{"compound": "1:2 ordered perovskite Ba3MgNb2O9", "method": "DFT (r2SCAN)", "calculated Eg [eV]": 3.3}
{"compound": "trigonal KGdCu2P2", "space_group": "P-3m1", "method": "DFT (r2SCAN)", "heat of formation [eV atom⁻¹]": -0.8}
{"compound": "tetragonal EuRh2B2N", "space_group": "I4/mmm", "method": "DFT (r2SCAN)", "magnetic moment per atom [μB/atom]": 1.1}
{"compound": "(001) orthorhombic ScNiB2 surface", "space_group": "Pnma", "method": "the study of adsorption in HSE06 (starting from r2SCAN's structures)", "adsorption energy E_ads of H at the HSE06 level [eV]": -0.59, "HSE06 adsorption energy of CO [eV]": -2.175, "ΔE_ads(H) − ΔE_ads(CO) (HSE06) [eV]": 1.58}